Formula; System; Theory; Remark; Shortest bond from adsorbate Rh to surface Rh [Å]; Shortest C–Rh bond length between adsorbate and surface [Å]; Shortest Cl–Rh bond length between adsorbate and surface [Å]; Length of the longest Rh-C bond within the adsorbed species [Å]; Length of the longest C-O bond within the adsorbed species [Å]; Rh–Cl bond length in the adsorbate [Å]
RhCl(CO)2 adsorbed on Rh(111) precovered with 5.0 C2H5 per nm²; 1.01 nm² cell; rev-vdW-DF2; the layer rearranges into a higher form than its reference, and a lower one may exist; 2.60; 1.97; 2.46; 1.97; 1.19; 2.56